DFT results

DD-r²SCAN predicts that the S-vacancy pair (S(O)–V(O)) in baddeleyite-type hafnium dioxide (O sites with 3 Hf ligands, mean bond length 2.08 Å, and 3 Hf ligands, mean bond length 2.08 Å, net spin moment 0 μB when the charge is +2 and 1 μB when it is +1, metastable geometry at charge +1) (remark: it has rearranged away from the named sites; such values missed their lab check) has a luminescence band width at 0 K for capture of an electron by the defect with charge +2 of 0.42 eV.
HISS gives Hf-site Ta (Ta(Hf)) in hafnium zirconate (Pc, monoclinic) (μ_tot(q = 0) = 1 μB, μ_tot(q = -1) = 2 μB) (remark: the host also self-traps holes; such values missed their lab check) a free-to-bound emission linewidth at 0 K (hole capture in charge state -1) of 0.58 eV.
HSE06 gives Zr-site Au (Au(Zr)) in m-zirconium oxide (μ_tot(q = -4) = 1 μB, μ_tot(q = -5) = 0 μB) (remark: it has rearranged away from the named sites; one charge is never the lowest (negative U); an unsure charge correction; the host also self-traps holes; such values missed their lab check) a free-to-bound emission linewidth at 0 K (hole capture in charge state -5) of 0.45 eV.
DD-r²SCAN gives Al-site Pt (Pt(Al)) in wurtzite aluminium nitride (P63mc, hexagonal) (μ_tot(q = +1) = 2 μB, μ_tot(q = 0) = 3 μB) (remark: such values missed their lab check) a luminescence band width at 0 K for capture of an electron by the defect with charge +1 of 0.48 eV and a free-to-bound emission linewidth at 0 K (hole capture in charge state 0) of 0.43 eV.
r2SCAN gives the P-Ti pair (P(C)–Ti(Si)) in 4H-carborundum (on the quasi-cubic site of C and the quasi-cubic site of Si, net spin 0 μB at charge +1 and 1 μB at charge 0) (remark: such values missed their lab check) a free-to-bound emission linewidth at 0 K (hole capture in charge state 0) of 0.37 eV.
HSE06 predicts that the vacancy-H pair (V(N)–H(i)) in β-trisilicon tetranitride (N site with 3 Si ligands, mean bond length 1.74 Å, net spin moment 1 μB when the charge is -1 and 0 μB when it is -2, metastable geometry at charge -1) (remark: one charge is never the lowest (negative U); such values missed their lab check) has a luminescence band width at 0 K for capture of an electron by the defect with charge -1 of 0.61 eV and a free-to-bound emission linewidth at 0 K (hole capture in charge state -2) of 0.59 eV.
r2SCAN predicts that the C-Cr pair (C(Si)–Cr(i)) in diamond cubic elemental silicon (Fd-3m, cubic) (M_tot = 5 μ_B at q = +1, M_tot = 4 μ_B at q = 0, metastable state at q = 0) (remark: the pair isn't bound at some charges; such values missed their lab check) has a free-to-bound emission linewidth at 0 K (hole capture in charge state 0) of 0.13 eV.
DD-r²SCAN predicts that F on O's site in theta-Al2O3 (C2/m) (on the O site with 3 Al neighbours at a mean 1.79 Å, net spin 1 μB at charge 0 and 0 μB at charge -1, in a metastable form at charge -1) (remark: one charge is never the lowest (negative U); such values missed their lab check) has a free-to-bound emission linewidth at 0 K (hole capture in charge state -1) of 0.74 eV.
HSE06 predicts that substitutional W (W(C)) in cubic diamond (carbon) (μ_tot(q = +1) = 1 μB, μ_tot(q = 0) = 2 μB) (remark: such values missed their lab check) has a luminescence band width at 0 K for capture of an electron by the defect with charge +1 of 0.20 eV and a free-to-bound emission linewidth at 0 K (hole capture in charge state 0) of 0.16 eV.
DD-r²SCAN predicts that Re on Mg's site in MgO (Fm-3m) (net spin 2 μB at charge +1 and 1 μB at charge 0) (remark: such values missed their lab check) has a free-to-bound emission linewidth at 0 K (hole capture in charge state 0) of 0.76 eV.
HISS predicts that the B interstitial (B(i)) in quartz (silicon(IV) oxide) (P3221, trigonal) (M_tot = 0 μ_B at q = +1, M_tot = 1 μ_B at q = 0, metastable state at q = +1) (remark: one charge is never the lowest (negative U); such values missed their lab check) has a luminescence band width at 0 K for capture of an electron by the defect with charge +1 of 0.64 eV and a free-to-bound emission linewidth at 0 K (hole capture in charge state 0) of 0.62 eV.